## β-Si3N4(0001) with a mixed termination of 6.0 NH2 nm⁻² and 6.0 NH nm⁻², etch step (*N)2(*NH)Si(OH) + H2O(g) + NH3(g) → (*N)(*NH)Si(OH)2 + *NH + NH3(g) (H2O breaking the Si-N back bond (to *N), with NH3 as the proton's relay), computational cell spanning 1.50 nm² in the surface plane
HSE06-D3(BJ)//r²SCAN+rVV10 with a CCSD(T) cluster correction results
remark: not checked against measurements; a better way to the gas may need less
E_des of the gaseous product: 0.30 eV

## fluorinated beta-Ga2O3(010), 11.6 F/nm², ligand transfer F* + SiF3Cl → Cl* + SiF4, which hands Cl to a top Ga atom (originally bonded to 3 F and 2 O), simulation cell with a 1.37 nm² cross-section parallel to the surface
HSE06-D3(BJ)//r²SCAN+rVV10 results
remark: not checked against measurements; includes a rearrangement after desorption; the ligand ends on another atom; the surface is metastable, as it has a lower form
energy to desorb the gaseous product: -0.45 eV

## amorphous SiO2 surface with an OH density of 4.1 nm⁻², reaction O-H* + O-Mn(EtCp)* → (O)2Mn* + EtCpH (later ligand exchange; following O-H* + Mn(EtCp)2 → O-Mn(EtCp)* + EtCpH; the grafted Mn is bonded to one O and one OH of the surface), cell cross-section 1.45 nm² parallel to the surface
RPBE//r²SCAN+rVV10 results
remark: not checked against measurements; one patch of a glass that a learned potential made; the reference surface isn't in its lowest form
desorption energy of the volatile product: 0.07 eV